DFT results

Calculations on B4Ga3Sb7 (space group R3m) with r²SCAN yield a ΔHf of 0.2 eV atom⁻¹.

Calculations on CdMgS4Zn2 (space group Cm) with optB86b-vdW (remark: doubtful: it includes the strain energy of another functional's geometry) yield a ΔHf of -1.0 eV atom⁻¹.

With DFT-LDA, we obtain for C3Nb3Ta2V (space group P3m1) a ΔHf of -0.5 eV atom⁻¹.

With GGA-PBEsol, we obtain for B2CdO6Ti (space group R-3) a ΔHf of -2.4 eV atom⁻¹.

Calculations on Br2LiRb (space group R-3m) with BEEF-vdW yield a ΔHf of -1.8 eV atom⁻¹.

With PBEsol+D3, we obtain for ClSe2 (space group C2/m) (remark: doubtful: it includes the strain energy of another functional's geometry) a ΔHf of -0.2 eV atom⁻¹.

With r²SCAN, we obtain for CuTi3 (space group Fm-3m) (remark: doubtful: the cells may be in different spin or electronic states, so their differences needn't come from the stated change) a ΔHf of 0.1 eV atom⁻¹.

Calculations on Au3F2S (space group Immm) with PBEsol+D3(BJ) (remark: doubtful: it includes the strain energy of another functional's geometry) yield a ΔHf of -0.3 eV atom⁻¹.

With r²SCAN, we obtain for SrNiSnGe2 (space group I4mm) a ΔHf of -0.4 eV atom⁻¹.

Calculations on alpha-Sr2CrO4 (space group I4/mmm) with GGA-PBEsol yield a ΔHf of -2.6 eV atom⁻¹.

Calculations on Pt2Ti (space group I4/mmm) with RPA@r2SCAN yield a ΔHf of -0.8 eV atom⁻¹.

With DFT-LDA, we obtain for B2CSe (space group I-42d) a ΔHf of 0.0 eV atom⁻¹.

Calculations on Sn2H3Br (space group Cmcm) with rVV10 yield a ΔHf of -0.1 eV atom⁻¹.

Calculations on Mg2ZnCd3Se3Te3 (space group Cm) with PET-MAD-S 1.6 (machine-learned potential) yield a ΔHf of -0.9 eV atom⁻¹.

Calculations on H2KPdRb (space group Cmcm) with GGA-PBEsol yield a ΔHf of -0.2 eV atom⁻¹.

With GGA-PBEsol, we obtain for MgCu4Zn (space group F-43m) a ΔHf of -0.1 eV atom⁻¹.

With HSE, we obtain for AuCs2H6Sc (space group Cm) a ΔHf of -0.3 eV atom⁻¹.

Calculations on CaO4Sc2 (space group Fd-3m) with r2SCAN+D3(BJ) yield a ΔHf of -3.7 eV atom⁻¹.

Calculations on Ga7P2As2Sb3 (space group R3m) with PET-OMat-S (machine-learned potential) yield a ΔHf of -0.2 eV atom⁻¹.

Calculations on Cr3MoNb2 (space group R-3m) with SevenNet-0 (machine-learned potential) yield a ΔHf of -0.1 eV atom⁻¹.

Calculations on F3FrPb (space group R3c) with r2SCAN+SOC yield a ΔHf of -2.6 eV atom⁻¹.

Calculations on Co2PdSn4 (space group R-3m) with r²SCAN yield a ΔHf of -0.1 eV atom⁻¹.

Calculations on SnW3 (space group Pm-3n) with rev-vdW-DF2 yield a ΔHf of 0.4 eV atom⁻¹.

With GGA-PBEsol, we obtain for Au3Ga2Mg4Pt (space group C2) a ΔHf of -0.5 eV atom⁻¹.